DFT results

V_O defect in the vicinity of the interface between Al$_2$O$_3$ and the As-terminated (001) surface of GaAs, 2.2 Å into the amorphous Al2O3 from interface 1, the upper As-terminated (001) face of GaAs against Al2O3, total charge +1, reaction: H in the O vacancy → the vacancy + H on a nearby anion; r2SCAN (remark: one path at one site in one model; more than one step, with one saddle converged; only H's modes are counted; not checked against measurements); zero-point correction to the forward barrier (with hydrogen) -0.075 eV; zero-point correction to the forward barrier (with deuterium) -0.053 eV; zero-point correction to the reverse barrier (with hydrogen) -0.180 eV; zero-point correction to the reverse barrier (with deuterium) -0.127 eV; zero-point correction to the reaction energy (with hydrogen) 0.105 eV; zero-point correction to the reaction energy (with deuterium) 0.074 eV
near-interface O vacancy in GeO$_2$/Ge(001), 1.9 Å into the amorphous GeO2 from interface 1, total charge 0, reaction: Ge-Ge + H2O → Ge-OH + H-Ge; r2SCAN (remark: one path at one site in one model; may include a change elsewhere in the stack; the products have a lower arrangement; only H's modes are counted, with one too many at the saddle; not checked against measurements); zero-point correction to the forward barrier (with hydrogen) -0.067 eV; zero-point correction to the forward barrier (with deuterium) -0.048 eV; zero-point correction to the reverse barrier (with hydrogen) 0.042 eV; zero-point correction to the reverse barrier (with deuterium) 0.030 eV; zero-point correction to the reaction energy (with hydrogen) -0.109 eV; zero-point correction to the reaction energy (with deuterium) -0.077 eV